DFT results

Task: estimate the WC result for W3GePb5 [Fmm2, no. 42].
Answer: density of states within about 0.2 eV of the Fermi energy 0.686 states/eV per atom

Q: What does GGA-PBE give for hcp Li [P63/mmc, no. 194] (+3.6% shear, axes [11-20] and [1-100])?
A: The density of states within about 0.2 eV of the Fermi energy is 0.488 states/eV per atom, the mean Fermi speed is 7.619 10⁵ m/s, the strain energy per atom is 0.683 meV/atom and the stress in shear is 0.276 GPa.

Task: estimate the r2SCAN meta-GGA result for tetragonal WSi2 (under uniaxial strain of +2% in the [001] direction).
Answer: density of states within about 0.2 eV of the Fermi energy 0.077 states/eV per atom

Task: estimate the SCAN result for VGeSi [Fdd2, no. 43] (under uniaxial strain of +0.75% in the [100] direction).
Answer: density of states within about 0.2 eV of the Fermi energy 0.555 states/eV per atom

Q: What does r2SCAN meta-GGA give for ordered InP0.5Sb0.5 [R3m, no. 160] ((0001) plane strained biaxially by -1%)?
A: The density of states within about 0.2 eV of the Fermi energy is 0.031 states/eV per atom.

Q: What does GGA-PBE give for ZrTaWSi6 [P2, no. 3] (under uniaxial strain of +1.5% in the [010] direction)?
A: The density of states within about 0.2 eV of the Fermi energy is 0.308 states/eV per atom.

Task: estimate the GGA-PBE result for VRe3 [Cmmm, no. 65].
Answer: density of states within about 0.2 eV of the Fermi energy 0.914 states/eV per atom and mean Fermi speed 5.279 10⁵ m/s

Task: estimate the r2SCAN meta-GGA result for CoNiSi2 [Pmn21, no. 31].
Answer: density of states within about 0.2 eV of the Fermi energy 0.306 states/eV per atom

Task: estimate the GGA-PBE result for NbNiAl2 [I-4m2, no. 119] (+3% shear, axes [110] and [001]).
Answer: density of states within about 0.2 eV of the Fermi energy 0.839 states/eV per atom and mean Fermi speed 2.933 10⁵ m/s

Task: estimate the MS2 result for SrHfNi2Sb2 [R3m, no. 160].
Answer: density of states within about 0.2 eV of the Fermi energy 0.243 states/eV per atom

Q: What does GGA-PBEsol give for NaCl-type InTe?
A: The density of states within about 0.2 eV of the Fermi energy is 0.458 states/eV per atom.

Q: What does DFT-LDA give for SnZnSe2 [P-6m2, no. 187] (with the lattice vectors of SnZnS2)?
A: The density of states within about 0.2 eV of the Fermi energy is 0.311 states/eV per atom.